DFT results

As_Si at the (114)[1-10] symmetric tilt grain boundary in C11b MoSi2 (substituting on the most compressed Si site, one solute atom per 0.81 nm²) was studied in r2SCAN (remark: not checked against measurements), where its segregation energy from substitutional solution in the MoSi2 bulk (negative when the solute is bound) equals 0.10 eV.